First-principles data

| Compound | Symmetry | Functional | Lowest optical phonon at the zone centre (negative if imaginary) [cm⁻¹] |
|---|---|---|---|
| Ge₂Ti | P6₂22, hexagonal | DFT-r2SCAN | 106.5 |